DFT results

We ran RPBE ΔSCF on r2SCAN+rVV10 geometries on a Ge atom (in GeH; bonded to H, and to 3 Co of the surface) of reacted GeH4 (split into GeH (on Co) and 3 × H (on Co)) on pristine Co(0001) (coverage 1.19 per nm²) (remark: its lab check passed, but had no case like this; a 3p hole stands in for the 3d one; other products may be lower) and found that its BE(Ge 3d5/2) relative to the Fermi edge with single-line experimental calibration is 29.03 eV.
When gaseous GaCl2(NEt2) (name: dichloro(diethylamido)gallium) is calculated with ωB97X-D3(BJ), the Hirshfeld charge of the gallium atom is 0.52 e, the Hirshfeld atomic charge of each Cl is -0.21 e and the diethylamido (NEt2) Hirshfeld group charge is -0.10 e.
We ran r2SCAN+rVV10 on initially bare α-quartz SiO2(0001), closed by siloxane bridges, after replacing 2.8 O per nm² by 2 Cl each (1.44 nm² cell) (remark: a rebuilt layer, which a real surface needn't reach) and found that its highest occupied energy level in the top half of the slab with respect to vacuum is -8.28 eV and its lowest unoccupied state in the upper half of the slab, referenced to the vacuum level is -2.32 eV.
We ran LAK on r2SCAN geometries on a Zn atom (bonded to 4 O; 3.78 Å from the defect) at interstitial H (charge -1; as a hydroxyl; nearest metals In at 2.7 Å, In at 2.7 Å, In at 2.9 Å, In at 3.1 Å and Zn at 3.1 Å) in amorphous indium-zinc oxide (1:1 In:Zn) (remark: such values missed their lab check; a learned potential made the glass; it may ionize in a larger cell; metals trap two of the electrons, and in HSE06 such forms are almost never as stable as charge +1; includes a lasting rearrangement of the glass) and found that its ⁶⁷Zn quadrupole coupling C_Q (eQV_zz/h) is 9.5 MHz.
When the gas-phase ion-pair formation e⁻ + SiCl2(NCO) → SiCl2⁺ + NCO⁻ + e⁻ is calculated with B2GP-PLYP-D3(BJ)//ωB97X-D3(BJ) (remark: not checked against measurements), the thermochemical threshold at 0 K is 9.22 eV.
When H migration by the interstitial mechanism in W2C (P-31m) is calculated with PBEsol on rescaled r2SCAN geometries (remark: not checked against measurements; reaching this path from the most stable site may cost more), the energy barrier to diffusion parallel to the (001) plane uncorrected for zero-point vibrations is 0.45 eV and the diffusion barrier in the (001) plane with r2SCAN zero-point correction is 0.54 eV.
When an interstitial cadmium atom in diamond cubic Si (net spin 0 μB at charge +2 and 1 μB at charge +1) is calculated with DFT-HSE06 (remark: one charge is never the lowest (negative U)), the double donor level (2+/1+) above E_v is 0.59 eV and the double donor level (2+/1+) below E_c is 0.55 eV.
We ran PBEsol on r2SCAN+rVV10 geometries on a free-standing (010) slab of polar orthorhombic (Pca21) Hf₀.₅Zr₀.₅O₂ with 6 cation layers (polar axis c, Hf and Zr in alternate planes, with 4 H2O taken up on each face per 27 Å² cell) (remark: the same calculation in r2SCAN+rVV10 missed its lab check) and found that its surface energy σ (mean of both faces, relative to the crystal and free H2O at 0 K) is -1.0 J/m^2 and its integral adsorption energy per H₂O, starting from the uncovered film (negative for exothermic uptake) is -1.181 eV.
We ran r2SCAN on r2SCAN+rVV10 geometries on a W atom (in F4HOW; bonded to 4 F and O, and to 2 O of the surface) of the adsorbed product of the step O-WF5* + H2O → O-WF4(OH)* + HF (earlier: WF6 binds at O-H and loses F as HF) on a-InGaZnO₄ functionalized with OH at 6.9 groups/nm² (coverage 0.86 per nm²) (remark: one small patch, and a learned potential made the glass; the surface is metastable, as it has a lower form; the product may have lower forms; less sure, as electrons probably drifted into a level that the hole pulls down) and found that its QTAIM charge of W in the presence of the core hole, including the hole's charge is 3.09 e and its number of electrons gained by the adsorbate on core-hole formation from Bader analysis, which overestimates the charge transfer is 0.62.
When H₂S on the bare surface of amorphous Al₂O₃ (coverage 0.90 per nm², intact) is calculated with r2SCAN+rVV10 (remark: one small patch, and a learned potential made the glass; at best metastable, as a reacted form is lower in r2SCAN+rVV10), the E_def(surface) is 0.26 eV, the adsorbate preparation energy is 0.01 eV, the interaction energy between the distorted adsorbate and distorted surface is -1.15 eV, the nonlocal dispersion component of E_ads is -0.12 eV, the zero-point energy change upon adsorption (ΔZPE) is 0.09 eV and the maximum adsorbate vibrational wavenumber (harmonic approximation) is 2642 cm⁻¹.
We ran RPBE//rev-vdW-DF2 on the reaction H₂* + I* → HI* + H* on Cu(111) (remark: not checked against measurements) and found that its reaction energy for separately adsorbed reactants and products is 1.25 eV.
When the reaction N-H* + PH3 → N-PH2* + H2 on amorphous Si3N4 with 4.3 NH2 and 4.3 NH per nm² (1.16 nm² cell, gas at 10 Pa) is calculated with transition-state theory on optB88-vdW//r2SCAN+rVV10 (remark: r2SCAN+rVV10 missed its lab check on sticking probabilities; its edge-sharing tetrahedra may be unusually reactive; one patch of a glass that a learned potential made; the slab has a lower form), the base-10 logarithm of the unimolecular rate constant from the adsorbed state in s⁻¹ at 250 °C is -10.8.
We ran ωB97X-D3(BJ) on gaseous B(SiH3)Cl2⁺ (doublet, cation of: dichloro(silyl)borane) and found that its zero-point vibrational energy is 0.825 eV, its lowest vibrational frequency in the harmonic approximation is 45 cm⁻¹ and its largest harmonic wavenumber is 2344 cm⁻¹.
We ran B3LYP-D4/C-PCM with no outer waters on the neutral complex [In(C₆H₆NO₆)(H₂O)₃] in water (capped octahedral, singlet, ligand bound by 1 amine N and 3 carboxyl O; ligand, in any protonation state: nitrilotriacetate) and found that its O-H bond distance (most positive H) is 0.972 angstrom, its zero-point energy is 539.4 kJ/mol and its coordination number of the In center is 7.
When loss of one H atom from adsorbed SiHOCH(CH₃)₂ to the surface, forming SiOCH(CH₃)₂* and H*, on Si-terminated TiSi₂ (C54) (111) is calculated with RPBE//rev-vdW-DF2 (remark: not checked against measurements), the reaction energy for separately adsorbed reactants and products is 0.26 eV.
When the dissociation of an isolated HOF molecule into OH and F⁻ upon capture of a free electron is calculated with CCSD(T)//ωB97X-D3(BJ) (remark: not checked against measurements), the thermochemical threshold at 0 K is -1.35 eV.